Calculated properties

Calculations on the Ti-Tc-Pt-Al compound TiTcPtAl (space group F4̄3m, cubic) with DFT (r2SCAN) yield a ΔHf of -0.95 eV per atom.
With r2SCAN+rVV10, we obtain for BaFeO₆I (space group P312, trigonal) (remark: not the ground state) a ΔHf of -1.57 eV per atom.
Calculations on the vanadium tungsten germanide V₂WGe₆ (space group C222, orthorhombic) with hybrid DFT (HSE06) yield a ΔHf of -0.09 eV per atom.
With PET-OMat-S (machine-learned potential), we obtain for MnAu6Ag2 (space group C2/m) a ΔHf of -0.09 eV per atom.
Calculations on the Sc-Pd-Ga compound Sc₃Pd₂Ga₄ (space group P6̄, hexagonal) with DFT (PBEsol) yield a ΔHf of -0.83 eV per atom.
With DFT (r2SCAN), we obtain for Ba₆Se₃S₂ (space group C2, monoclinic) a ΔHf of -2.15 eV per atom.
Calculations on the zinc thallium indium selenide Zn₃TlInSe₆ (space group R3, rhombohedral) with BEEF-vdW yield a ΔHf of -0.53 eV per atom.
Calculations on an isolated sheet of InGaSTe (space group R3m, rhombohedral) (1 monolayer) with r2SCAN+D3(BJ) yield a ΔHf of -0.51 eV per atom.
With DFT (r2SCAN), we obtain for the Au-In-Bi compound AuIn₆Bi₂ (space group P2/m, monoclinic) a ΔHf of -0.06 eV per atom.
Calculations on the Rh-Co-Al compound RhCoAl₂ (space group Fm3̄m, cubic) with DFT (PBEsol) yield a ΔHf of -0.83 eV per atom.
Calculations on Y3AlInN5 (space group Imm2) with rev-vdW-DF2 (remark: doubtful: it includes the strain energy of another functional's geometry) yield a ΔHf of -1.24 eV per atom.
Calculations on Al₂Si₂S₃O₃ (space group P1, triclinic) with DFT-LDA yield a ΔHf of -1.91 eV per atom.
With DFT (r2SCAN), we obtain for the Sc-Pt-Cu-Al compound Sc₄PtCu₂Al (space group R3̄m, rhombohedral) a ΔHf of -0.64 eV per atom.
Calculations on the strontium tantalum fluoride SrTaF₇ (space group P2₁/m, monoclinic) with PET-MAD-S 1.6+D3(BJ) (machine-learned potential) yield a ΔHf of -3.86 eV per atom.
With DFT (r2SCAN), we obtain for Ti6Fe3CoZn2 (space group I4mm) (remark: doubtful) a ΔHf of -0.27 eV per atom.
Calculations on the Ba-Rh-Sn compound BaRh₄Sn₆ (space group I4̄2m, tetragonal) with r2SCAN+SOC (remark: doubtful: it includes the strain energy of another functional's geometry) yield a ΔHf of -0.57 eV per atom.
With DFT (PBEsol), we obtain for the Ba-Ir compound BaIr (space group R3̄m, rhombohedral) a ΔHf of -0.17 eV per atom.
With DFT (r2SCAN), we obtain for CsIBr (space group Cm) a ΔHf of -1.45 eV per atom.
With PET-MAD-S 1.6 (machine-learned potential), we obtain for the magnesium beryllium tin arsenide MgBeSn₂As₄ (space group I4̄, tetragonal) a ΔHf of -0.31 eV per atom.
Calculations on SrCaYO3 (space group C2/m) with DFT (r2SCAN) yield a ΔHf of -3.04 eV per atom.
Calculations on the Nb-Cr-Pt compound NbCrPt₁₄ (space group P1̄, triclinic) with DFT (r2SCAN) (remark: doubtful) yield a ΔHf of -0.29 eV per atom.
Calculations on Li2Ba2BiSb (space group Imma) with LAK (remark: doubtful: it includes the strain energy of another functional's geometry) yield a ΔHf of -0.93 eV per atom.
Calculations on Ta5Nb4Pt (space group P4/mmm) with DFT (r2SCAN) yield a ΔHf of -0.15 eV per atom.
With DFT (r2SCAN), we obtain for V2WSiGe5 (space group P1) a ΔHf of -0.07 eV per atom.